Simulation summary

| Compound | Case | Method | Electronic DOS in a window of about ±0.2 eV centered on the Fermi energy [states/eV per atom] |
|---|---|---|---|
| ZrN | (10-10) slab, about 8 Å thick, with As for the outermost N | DFT (PBE) | 0.475 |